First-principles data

With ωB97M-V//ωB97X-D3(BJ), we obtain for the gas-phase dissociative electron attachment e⁻ + SiI(NMe2)2 → SiI(NMe2) + NMe2⁻ (remark: not checked against measurements) an E$_{th}$ (thermochemical, 0 K) of 1.44 eV.
Calculations on the ion-pair process e⁻ + MnI(CO)$_{2}$ → [MnI(CO)]⁻ + [CO]⁺ + e⁻ (gas phase) with PBE0-D3(BJ)//ωB97X-D3(BJ) (remark: not checked against measurements) yield an E$_{th}$ (thermochemical, 0 K) of 13.38 eV.
Calculations on the gas-phase EI fragmentation pathway ZrCl$_{2}$I + e⁻ → ZrClI + Cl⁺ + 2e⁻ with B2GP-PLYP-D3(BJ)//ωB97X-D3(BJ) (remark: not checked against measurements) yield an E$_{th}$ (thermochemical, 0 K) of 18.15 eV.
Calculations on the gas-phase dissociative electron attachment e⁻ + PhCN → Ph + CN⁻ (parent molecule: benzonitrile) with r²SCAN-D4//ωB97X-D3(BJ) (remark: not checked against measurements) yield an E$_{th}$ (thermochemical, 0 K) of 1.81 eV.
Calculations on the gas-phase dissociative electron attachment e⁻ + Mo(O)EtCl → Mo(O)Et + Cl⁻ with CCSD(T)//ωB97X-D3(BJ) (remark: not checked against measurements; some of this molecule's thresholds have a large triples correction; a ground state's spin is unsure) yield an E$_{th}$ (thermochemical, 0 K) of 1.19 eV.
With PBE0-D3(BJ)//ωB97X-D3(BJ), we obtain for the gas-phase dissociative ionization e⁻ + Zr(vinyl)(OMe)3 → Zr(OMe)3 + C2H3⁺ + 2 e⁻ (remark: not checked against measurements) an E$_{th}$ (thermochemical, 0 K) of 12.02 eV.
With ωB97M-V//ωB97X-D3(BJ), we obtain for the gas-phase ion-pair formation e⁻ + Sn(tBu)(NMe2) → Sn(NMe2)⁻ + tBu⁺ + e⁻ (remark: not checked against measurements) an E$_{th}$ (thermochemical, 0 K) of 7.90 eV.
Calculations on the gas-phase dissociative electron attachment e⁻ + OtBu → tBu⁻ + O (parent molecule: tert-butoxyl radical) with ωB97M-V//ωB97X-D3(BJ) (remark: not checked against measurements) yield an E$_{th}$ (thermochemical, 0 K) of 4.11 eV.
Calculations on the gas-phase dissociative electron attachment e⁻ + Mo(PF3)3 → Mo(PF3)2 + PF3⁻ with B2GP-PLYP-D3(BJ)//ωB97X-D3(BJ) (remark: not checked against measurements; a ground state's spin is unsure) yield an E$_{th}$ (thermochemical, 0 K) of 3.28 eV.
With PBE0-D3(BJ)//ωB97X-D3(BJ), we obtain for the gas-phase dissociative electron attachment e⁻ + Zn(SMe) → Zn + SMe⁻ (remark: not checked against measurements) an E$_{th}$ (thermochemical, 0 K) of -0.68 eV.
Calculations on the gas-phase dissociative electron attachment e⁻ + ZrCl3(OPh) → ZrCl3⁻ + OPh with ωB97M-V//ωB97X-D3(BJ) (remark: not checked against measurements; a ground state's spin is unsure) yield an E$_{th}$ (thermochemical, 0 K) of 2.76 eV.
Calculations on the gas-phase dissociative ionization e⁻ + SiF3(OiPr) → SiF2(OiPr) + F⁺ + 2 e⁻ with PBE0-D3(BJ)//ωB97X-D3(BJ) (remark: not checked against measurements) yield an E$_{th}$ (thermochemical, 0 K) of 24.20 eV.